r2SCAN+rVV10 run on BuOH adsorbed on Si0.5Ge0.5(100)-(2×1), with one H on each dimer atom, 0.82 intact molecules per nm² (remark: not checked against measurements; one random arrangement of the alloy) finished: E_ads (negative for stable adsorption) = -0.43 eV
rev-vdW-DF2//r2SCAN+rVV10 run on octafluorocyclobutane adsorbed on Si(110), with one H on each top Si atom, 0.80 intact molecules per nm² (remark: not checked against measurements) finished: E_ads (negative for stable adsorption) = -0.24 eV
rev-vdW-DF2//r2SCAN+rVV10 run on tricarbonyl(2,3-dimethylbutadiene)ruthenium adsorbed on bare monoclinic WO3(001), 0.92 intact molecules per nm² (remark: not checked against measurements) finished: E_ads (negative for stable adsorption) = -0.80 eV
r2SCAN+rVV10//rev-vdW-DF2 run on Al(C2H5)2Br* on Al-terminated Al3Ta(110) (remark: the same calculation in rev-vdW-DF2 missed its lab check; some starts fell apart, so it may be short-lived) finished: adsorption energy (negative values indicate binding) = -1.89 eV, formation energy ΔEf with respect to solid aluminum and gaseous HBr, CH4 and H2 = 0.11 eV
RPBE-D3//r2SCAN+rVV10 run on GaEt3 adsorbed on amorphous Al2O3 with 7.2 OH per nm², coverage 0.90 per nm², intact (remark: not checked against measurements; one small patch, and a learned potential made the glass; the surface is metastable, as it has a lower form) finished: E_ads (negative for stable adsorption) = -1.25 eV
rev-vdW-DF2 run on NH3 on clean RuO2(110), 0.85 intact molecules per nm² (remark: the same calculation in r2SCAN+rVV10 missed its lab check) finished: E_ads (negative for stable adsorption) = -1.81 eV
HSE06-D3//r2SCAN+rVV10 run on HfCl4 adsorbed on amorphous SiO2 (OSiMe3: 2.1 nm⁻², OH: 2.1 nm⁻²), 0.69 intact molecules per nm² (remark: not checked against measurements; distant slab atoms move, so it may depend on the cell's size; one small patch, and a learned potential made the glass; the surface is metastable, as it has a lower form) finished: E_ads (negative for stable adsorption) = -1.53 eV
ωB97M-V//r2SCAN+rVV10 run on atomic H adsorbed on GaAs(100)-(2×2), ending in As-S pairs, adsorbate surface density 0.78 × 10¹⁸ m⁻² (remark: not checked against measurements; a bond of the surface opens) finished: E_ads (negative for stable adsorption) = -2.01 eV, adsorption energy E_ads, with ½ E(H2) as the adsorbate reference = 0.34 eV